Simulation summary

Task: estimate the PBEsol+D3(BJ) result for tetragonal CuSrAsF (P4/nmm) (remark: doubtful: it includes the strain energy of another functional's geometry).
Answer: ΔEf -1.78 eV per atom

Task: estimate the r2SCAN+rVV10 result for hexagonal TiGe (P-6m2).
Answer: near-Fermi-level density of states (DOS, window half-width ≈ 0.2 eV) 0.448 states/eV per atom, spin polarisation of the electronic states near the Fermi level 80.50 % and maximum atom-resolved spin moment 0.958 μ_B

Q: What does r2SCAN meta-GGA give for cubic dipotassium telluride (Fm-3m) (+3% [001] uniaxial strain)?
A: The energy relative to the unstrained structure is 2.351 meV per atom and the uniaxial stress (+ tensile, − compressive) is 0.571 GPa.

Task: estimate the r2SCAN-L result for trigonal dizirconium carbide (P-3m1).
Answer: calculated E_gap 0.00 eV

Q: What does r2SCAN meta-GGA give for antiperovskite tetracobalt nitride (+2% [111] uniaxial strain)?
A: The magnetic moment is 1.35 μB per atom.

Q: What does DFT-LDA give for RhY (Pm-3m) (on the lattice of RhIn) (remark: doubtful)?
A: The near-Fermi-level density of states (DOS, window half-width ≈ 0.2 eV) is 0.390 states/eV per atom and the mean carrier speed at the Fermi energy is 4.262 10⁵ m/s.

Task: estimate the r2SCAN meta-GGA result for Y2ZrZn (P4mm).
Answer: near-Fermi-level density of states (DOS, window half-width ≈ 0.2 eV) 1.340 states/eV per atom, mean carrier speed at the Fermi energy 1.989 10⁵ m/s, direction-averaged ωp 2.807 eV, unscreened plasma energy in the basal plane 3.016 eV, unscreened plasma frequency along c 2.333 eV and orientation-averaged ρλ product 13.49 10⁻¹⁶ Ω m²

Q: What does HSE06+D3(BJ) give for rhombohedral Sc₂SiGeS₆ (R3)?
A: The calculated smallest direct gap is 2.106 eV, the hole effective mass (harmonic mean over directions) is 2.827 m_e, the G_VRH is 26.67 GPa, the VRH-averaged elastic modulus E is 66.00 GPa, the elastic constant C11 is 131.1 GPa and the elastic constant C12 is 30.66 GPa.